[PBEsol on rescaled r²SCAN geometries] copper dialuminide (No. 140), unsupported nanowire of diameter 1.35 nm with its axis along [110], made, 84 atoms per unit cell, composition Al56Cu28, T = 300 K, transport along the wire axis (remark: not checked against measurements; the k-mesh may miscount a channel): ballistic conductance = 8.04 G₀, area-specific ballistic conductance G_bal/A = 0.436 ×10¹⁵ S/m², ratio of ballistic conductance per cross-sectional area to that of the bulk = 0.486, electrical conductivity normalized to the bulk value for the same constant relaxation time = 0.189
[PBEsol on rescaled r²SCAN geometries] platinum silicide (No. 62), unsupported nanowire of diameter 0.64 nm with its axis along [100], made, 12 atoms per unit cell, composition Pt6Si6, T = 300 K, transport along the wire axis (remark: not checked against measurements; partly reconstructed from the ideal cut): conductance in the ballistic limit (Fermi energy shifted by -0.2 eV) = 1.52 G₀, conductance in the ballistic limit (Fermi energy shifted by -0.1 eV) = 0.208 G₀, conductance in the ballistic limit (Fermi energy shifted by +0.1 eV) = 0.223 G₀, conductance in the ballistic limit (Fermi energy shifted by +0.2 eV) = 1.68 G₀
[r2SCAN meta-GGA] titanium nitride (No. 225), unsupported nanowire of diameter 0.79 nm with its axis along [111], made, 38 atoms per unit cell, composition Ti19N19, T = 300 K, transport along the wire axis (remark: not checked against measurements; magnetic here, unlike the bulk, perhaps spuriously; very sensitive to the Fermi level; the k-mesh may miscount a channel): conductance in the ballistic limit (Fermi energy shifted by -0.2 eV) = 2.12 G₀, conductance in the ballistic limit (Fermi energy shifted by -0.1 eV) = 1.83 G₀, conductance in the ballistic limit (Fermi energy shifted by +0.1 eV) = 0.773 G₀, conductance in the ballistic limit (Fermi energy shifted by +0.2 eV) = 1.69 G₀
[PBEsol + non-self-consistent spin-orbit coupling on rescaled r²SCAN geometries] tantalum arsenide (No. 109), unsupported nanowire of diameter 1.64 nm with its axis along [100], made, 42 atoms per unit cell, composition Ta21As21, T = 300 K, transport along the wire axis (remark: not checked against measurements; partly reconstructed from the ideal cut; functionals differ widely on its moments; its moments gain little, and may vanish with more k-points; the k-mesh may miscount a channel): conductance in the ballistic limit (Fermi energy shifted by -0.2 eV) = 4.48 G₀, conductance in the ballistic limit (Fermi energy shifted by -0.1 eV) = 4.68 G₀, conductance in the ballistic limit (Fermi energy shifted by +0.1 eV) = 3.51 G₀, conductance in the ballistic limit (Fermi energy shifted by +0.2 eV) = 4.23 G₀
[PBEsol on rescaled r²SCAN geometries] aluminum (No. 225), unsupported nanowire of diameter 0.45 nm with its axis along [100], made, 4-atom repeat unit, axial transport at 300 K (remark: not checked against measurements; run without spin, though it may be magnetic): ballistic conductance = 3.98 G₀, area-specific ballistic conductance G_bal/A = 1.91 ×10¹⁵ S/m², ratio of ballistic conductance per cross-sectional area to that of the bulk = 1.24, electrical conductivity normalized to the bulk value for the same constant relaxation time = 0.880
[PBEsol + non-self-consistent spin-orbit coupling on rescaled r²SCAN geometries] AlIr (No. 221), unsupported nanowire of diameter 0.96 nm with its axis along [100], made, 16 atoms per unit cell, composition Al8Ir8, T = 300 K, transport along the wire axis (remark: not checked against measurements): conductance in the ballistic limit (Fermi energy shifted by -0.2 eV) = 8.98 G₀, conductance in the ballistic limit (Fermi energy shifted by -0.1 eV) = 7.99 G₀, conductance in the ballistic limit (Fermi energy shifted by +0.1 eV) = 6.58 G₀, conductance in the ballistic limit (Fermi energy shifted by +0.2 eV) = 7.00 G₀
[GGA-PBEsol] Co (Fm-3m), free-standing 0.46 nm diameter [110] nanowire, 4 atoms per repeat, 300 K, current along the wire (remark: not checked against measurements): ballistic conductance = 4.38 G₀, area-specific ballistic conductance G_bal/A = 2.00 ×10¹⁵ S/m², ratio of ballistic conductance per cross-sectional area to that of the bulk = 1.20, electrical conductivity normalized to the bulk value for the same constant relaxation time = 1.20, percentage of ballistic conductance carried by majority-spin electrons = 34 %
[r2SCAN meta-GGA] tantalum (No. 229), unsupported nanowire of diameter 0.83 nm with its axis along [110], made, 14-atom repeat unit, axial transport at 300 K (remark: not checked against measurements; magnetic here, unlike the bulk, perhaps spuriously; functionals differ widely on its moments; very sensitive to the Fermi level): conductance in the ballistic limit (Fermi energy shifted by -0.2 eV) = 4.73 G₀, conductance in the ballistic limit (Fermi energy shifted by -0.1 eV) = 4.98 G₀, conductance in the ballistic limit (Fermi energy shifted by +0.1 eV) = 4.89 G₀, conductance in the ballistic limit (Fermi energy shifted by +0.2 eV) = 4.06 G₀
[RPBE on rescaled r²SCAN geometries] rhodium aluminide (No. 221), unsupported nanowire of diameter 0.98 nm with its axis along [110], made, 24 atoms per unit cell, composition Al12Rh12, T = 300 K, transport along the wire axis (remark: not checked against measurements): ballistic conductance = 5.76 G₀, area-specific ballistic conductance G_bal/A = 0.577 ×10¹⁵ S/m², ratio of ballistic conductance per cross-sectional area to that of the bulk = 1.38, electrical conductivity normalized to the bulk value for the same constant relaxation time = 1.04
[PBEsol on rescaled r²SCAN geometries] niobium (No. 229), unsupported nanowire of diameter 1.32 nm with its axis along [100], made, 25-atom repeat unit, axial transport at 300 K (remark: not checked against measurements; functionals differ widely on its moments; the k-mesh may miscount a channel): ballistic conductance = 31.5 G₀, area-specific ballistic conductance G_bal/A = 1.81 ×10¹⁵ S/m², ratio of ballistic conductance per cross-sectional area to that of the bulk = 0.915, electrical conductivity normalized to the bulk value for the same constant relaxation time = 0.693
[RPBE on rescaled r²SCAN geometries] RuSi (Pm-3m), free-standing 0.55 nm diameter [110] nanowire, 8 atoms per repeat, as Ru4Si4, 300 K, current along the wire (remark: not checked against measurements): conductance in the ballistic limit (Fermi energy shifted by -0.2 eV) = 3.85 G₀, conductance in the ballistic limit (Fermi energy shifted by -0.1 eV) = 3.15 G₀, conductance in the ballistic limit (Fermi energy shifted by +0.1 eV) = 2.22 G₀, conductance in the ballistic limit (Fermi energy shifted by +0.2 eV) = 3.74 G₀
[PBEsol on rescaled r²SCAN geometries] trimolybdenum silicide (No. 223), unsupported nanowire of diameter 0.42 nm with its axis along [111], made, 8 atoms per unit cell, composition Mo6Si2, T = 300 K, transport along the wire axis (remark: not checked against measurements; partly reconstructed from the ideal cut; gapped, so only thermal carriers conduct and the value is very unsure): ballistic conductance = 0.0002 G₀, area-specific ballistic conductance G_bal/A = 0.0001 ×10¹⁵ S/m², ratio of ballistic conductance per cross-sectional area to that of the bulk = 0.0001, electrical conductivity normalized to the bulk value for the same constant relaxation time = 0.000
[RPBE on rescaled r²SCAN geometries] tungsten (No. 229), unsupported nanowire of diameter 1.01 nm with its axis along [100], made, 16-atom repeat unit, axial transport at 300 K (remark: not checked against measurements): conductance in the ballistic limit (Fermi energy shifted by -0.2 eV) = 11.0 G₀, conductance in the ballistic limit (Fermi energy shifted by -0.1 eV) = 15.1 G₀, conductance in the ballistic limit (Fermi energy shifted by +0.1 eV) = 14.6 G₀, conductance in the ballistic limit (Fermi energy shifted by +0.2 eV) = 16.7 G₀
[PBEsol on rescaled r²SCAN geometries] molybdenum (No. 229), unsupported nanowire of diameter 2.11 nm with its axis along [111], made, 61-atom repeat unit, axial transport at 300 K (remark: not checked against measurements; the k-mesh may miscount a channel): ballistic conductance = 55.6 G₀, area-specific ballistic conductance G_bal/A = 1.25 ×10¹⁵ S/m², ratio of ballistic conductance per cross-sectional area to that of the bulk = 0.967, electrical conductivity normalized to the bulk value for the same constant relaxation time = 0.682
[PBEsol + non-self-consistent spin-orbit coupling on rescaled r²SCAN geometries] gold (No. 225), unsupported nanowire of diameter 1.32 nm with its axis along [100], made, 32-atom repeat unit, axial transport at 300 K (remark: not checked against measurements): ballistic conductance = 13.0 G₀, area-specific ballistic conductance G_bal/A = 0.754 ×10¹⁵ S/m², ratio of ballistic conductance per cross-sectional area to that of the bulk = 0.853, electrical conductivity normalized to the bulk value for the same constant relaxation time = 0.659
[GGA-PBEsol] cobalt aluminide (No. 221), unsupported nanowire of diameter 0.66 nm with its axis along [110], made, 12 atoms per unit cell, composition Al6Co6, T = 300 K, transport along the wire axis (remark: not checked against measurements): conductance in the ballistic limit (Fermi energy shifted by -0.2 eV) = 3.50 G₀, conductance in the ballistic limit (Fermi energy shifted by -0.1 eV) = 4.06 G₀, conductance in the ballistic limit (Fermi energy shifted by +0.1 eV) = 3.51 G₀, conductance in the ballistic limit (Fermi energy shifted by +0.2 eV) = 3.15 G₀
[PBEsol on rescaled r²SCAN geometries] Ru (P63/mmc), free-standing 1.22 nm diameter [0001] nanowire, 37 atoms per repeat, 300 K, current along the wire (remark: not checked against measurements; functionals differ widely on its moments; the k-mesh may miscount a channel; another spin state competes): conductance in the ballistic limit (Fermi energy shifted by -0.2 eV) = 14.6 G₀, conductance in the ballistic limit (Fermi energy shifted by -0.1 eV) = 12.8 G₀, conductance in the ballistic limit (Fermi energy shifted by +0.1 eV) = 12.6 G₀, conductance in the ballistic limit (Fermi energy shifted by +0.2 eV) = 15.1 G₀
[r2SCAN meta-GGA] rhodium silicide (No. 198), unsupported nanowire of diameter 1.06 nm with its axis along [100], made, 32 atoms per unit cell, composition Rh16Si16, T = 300 K, transport along the wire axis (remark: not checked against measurements): ballistic conductance = 2.93 G₀, area-specific ballistic conductance G_bal/A = 0.259 ×10¹⁵ S/m², ratio of ballistic conductance per cross-sectional area to that of the bulk = 2.70, electrical conductivity normalized to the bulk value for the same constant relaxation time = 2.16
[r2SCAN meta-GGA] nickel disilicide (No. 225), unsupported nanowire of diameter 1.34 nm with its axis along [110], made, 41 atoms per unit cell, composition Ni14Si27, T = 300 K, transport along the wire axis (remark: not checked against measurements): ballistic conductance = 7.95 G₀, area-specific ballistic conductance G_bal/A = 0.440 ×10¹⁵ S/m², ratio of ballistic conductance per cross-sectional area to that of the bulk = 0.798, electrical conductivity normalized to the bulk value for the same constant relaxation time = 0.767
[RPBE on rescaled r²SCAN geometries] dinickel silicide (No. 62), unsupported nanowire of diameter 0.47 nm with its axis along [010], made, 6 atoms per unit cell, composition Ni4Si2, T = 300 K, transport along the wire axis (remark: not checked against measurements): ballistic conductance = 4.00 G₀, area-specific ballistic conductance G_bal/A = 1.72 ×10¹⁵ S/m², ratio of ballistic conductance per cross-sectional area to that of the bulk = 2.67, electrical conductivity normalized to the bulk value for the same constant relaxation time = 3.93
[RPBE on rescaled r²SCAN geometries] tungsten carbide (No. 187), unsupported nanowire of diameter 0.46 nm with its axis along [10-10], made, 8 atoms per unit cell, composition W4C4, T = 300 K, transport along the wire axis (remark: not checked against measurements; partly reconstructed from the ideal cut; gapped, so only thermal carriers conduct and the value is very unsure): ballistic conductance = 0.0009 G₀, area-specific ballistic conductance G_bal/A = 0.0004 ×10¹⁵ S/m², ratio of ballistic conductance per cross-sectional area to that of the bulk = 0.0015, electrical conductivity normalized to the bulk value for the same constant relaxation time = 0.0004
[PBEsol + non-self-consistent spin-orbit coupling on rescaled r²SCAN geometries] tantalum phosphide (No. 109), unsupported nanowire of diameter 0.6 nm with its axis along [100], made, 6 atoms per unit cell, composition Ta3P3, T = 300 K, transport along the wire axis (remark: not checked against measurements): conductance in the ballistic limit (Fermi energy shifted by -0.2 eV) = 4.98 G₀, conductance in the ballistic limit (Fermi energy shifted by -0.1 eV) = 4.64 G₀, conductance in the ballistic limit (Fermi energy shifted by +0.1 eV) = 4.72 G₀, conductance in the ballistic limit (Fermi energy shifted by +0.2 eV) = 4.07 G₀
[RPBE on rescaled r²SCAN geometries] titanium monosilicide (No. 62), unsupported nanowire of diameter 0.42 nm with its axis along [100], made, 6 atoms per unit cell, composition Ti3Si3, T = 300 K, transport along the wire axis (remark: not checked against measurements; partly reconstructed from the ideal cut): conductance in the ballistic limit (Fermi energy shifted by -0.2 eV) = 0.871 G₀, conductance in the ballistic limit (Fermi energy shifted by -0.1 eV) = 0.118 G₀, conductance in the ballistic limit (Fermi energy shifted by +0.1 eV) = 0.146 G₀, conductance in the ballistic limit (Fermi energy shifted by +0.2 eV) = 0.753 G₀
[RPBE on rescaled r²SCAN geometries] CoSi2 (Fm-3m), free-standing 0.42 nm diameter [100] nanowire, 6 atoms per repeat, as Co2Si4, 300 K, current along the wire (remark: not checked against measurements): conductance in the ballistic limit (Fermi energy shifted by -0.2 eV) = 2.07 G₀, conductance in the ballistic limit (Fermi energy shifted by -0.1 eV) = 1.62 G₀, conductance in the ballistic limit (Fermi energy shifted by +0.1 eV) = 1.77 G₀, conductance in the ballistic limit (Fermi energy shifted by +0.2 eV) = 2.07 G₀